Ge dangling bond (backed by three O) with added OH near the interface of nitrided GeO2 on Ge(001), 5.1 angstroms inside the GeO2 (amorphous) from interface 1
functional: r²SCAN
remark: one site in one model; this method missed its lab check
O–H bond length in charge state 0: 0.973 angstrom
harmonic O-H stretch frequency at charge 0: 3621 1/cm
anharmonically corrected O-H stretching frequency, q = 0: 3414 1/cm
O-D stretch frequency in the harmonic approximation, charge state 0: 2636 1/cm
anharmonic ν(O-D), q = 0: 2526 1/cm

V_O–2H complex near the o-Hf0.5Zr0.5O2(100)/a-SiO2 interface, in o-Hf0.5Zr0.5O2, 5.9 Å away from interface 1
functional: r²SCAN
remark: one site in one model; this method missed its lab check
O–H bond length in charge state +2: 0.974 angstrom
harmonic O-H stretch frequency at charge +2: 3532 1/cm
anharmonically corrected O-H stretching frequency, q = +2: 3303 1/cm
O-D stretch frequency in the harmonic approximation, charge state +2: 2571 1/cm
anharmonic ν(O-D), q = +2: 2450 1/cm

Ga vacancy with added H near the interface of amorphous SiO2 on β-Ga2O3(-201), site 2.5 Å deep in the β-Ga2O3 layer from interface 1
functional: r²SCAN
remark: one site in one model; this method missed its lab check
O–H bond length in charge state 0: 0.974 angstrom
harmonic O-H stretch frequency at charge 0: 3600 1/cm
anharmonically corrected O-H stretching frequency, q = 0: 3413 1/cm
O-D stretch frequency in the harmonic approximation, charge state 0: 2621 1/cm
anharmonic ν(O-D), q = 0: 2521 1/cm

a Ge dangling bond (backed by two Si and one Ge) with added OH near the interface of SiO2 on relaxed Si0.75Ge0.25(001), 0.9 Å into the Si0.75Ge0.25 from interface 1
functional: r²SCAN
remark: one site in one model; this method missed its lab check
O–H bond length in charge state 0: 0.964 angstrom
harmonic O-H stretch frequency at charge 0: 3785 1/cm
anharmonically corrected O-H stretching frequency, q = 0: 3613 1/cm
O-D stretch frequency in the harmonic approximation, charge state 0: 2755 1/cm
anharmonic ν(O-D), q = 0: 2664 1/cm